First-principles data

CaGa2SSe3 (space group P1) was studied in DFT-PBEsol, where its electron band mass equals 0.26 m₀.
Within DFT-PBEsol, Cd₃Mg₂STe₄ (space group Cm) is found to have an electron band mass of 0.12 m₀.
Y2SiCrO8 (space group I-4) was studied in mBJ, where its electron band mass equals 5.00 m₀.
Within HLE17, CaMgPH (space group R3̄m) is found to have an electron band mass of 0.59 m₀.